DFT results

Within DFT (PBEsol), Mg₄Zn₃O₇ (R-3m, No. 166) (uniaxial strain ε = +1.5% along [0001]) is found to have a mh* (harmonic average over directions) of 1.108 m0, a strain energy per atom of 1.786 meV per atom and an axial stress under uniaxial loading (tensile positive) of 4.230 GPa.
Within PBE+D3(BJ), Cd₂SSe (P3m1, No. 156) is found to have a mh* (harmonic average over directions) of 0.317 m0.